Ru3Ir2Co (C2/m) (+1% biaxial strain in the (100) plane) was studied in GGA-PBEsol, where its longest distance from Co to its first shell of neighbours equals 2.686 Å and its strain normal to the (100) plane equals -0.533 %. Within GGA-PBEsol, CoAgCu2 (Pmm2) (+0.8% uniaxial strain along [001]) is found to have a longest distance from Co to its first shell of neighbours of 2.675 Å. VCoSi (Pnma) (+1% biaxial strain in the (001) plane) was studied in GGA-PBE, where its longest distance from Co to its first shell of neighbours equals 2.292 Å and its strain normal to the (001) plane equals -0.736 %. Fe5Co2Pd2Ni (Amm2) (+1% uniaxial strain along [100]) was studied in GGA-PBEsol, where its longest distance from Co to its first shell of neighbours equals 2.848 Å and its mean transverse strain equals -0.356 %.